formula; method; result
the reaction (CH3)2NNH2* + O* → CH3N(CH2)NH2* + OH* on W(110); rev-vdW-DF2; "C-H bond length in the transition state (breaking bond) 1.44 angstrom; d(H–O) at the transition state for the incipient bond 1.25 angstrom; magnitude of the TS imaginary frequency with the slab atoms held fixed 1279 cm-1; Q_ads^TS (Bader, net) -1.07 e; ZPE(TS) − ZPE(reactant state) -0.14 eV"
splitting of surface-bound C₂H₅ into surface-bound CH₃CH and one hydrogen adatom on the (001) face of beta-Mo₂N terminated by molybdenum and nitrogen; rev-vdW-DF2; "C-H bond length in the transition state (breaking bond) 1.69 angstrom; magnitude of the TS imaginary frequency with the slab atoms held fixed 762 cm-1; Q_ads^TS (Bader, net) -0.66 e; ZPE(TS) − ZPE(reactant state) -0.15 eV"
loss of one H atom from adsorbed CH₂CHC to the Ru(0001) surface, leaving CHCHC* and H*; rev-vdW-DF2; "C-H bond length in the transition state (breaking bond) 1.59 angstrom; magnitude of the TS imaginary frequency with the slab atoms held fixed 820 cm-1; Q_ads^TS (Bader, net) -0.77 e; ZPE(TS) − ZPE(reactant state) -0.13 eV"
decomposition of chemisorbed or physisorbed CHNH to surface-bound CNH and H on Co/Si-terminated CoSi₂(110); rev-vdW-DF2; "C-H bond length in the transition state (breaking bond) 1.67 angstrom; magnitude of the TS imaginary frequency with the slab atoms held fixed 678 cm-1; Q_ads^TS (Bader, net) -1.28 e; ZPE(TS) − ZPE(reactant state) -0.17 eV"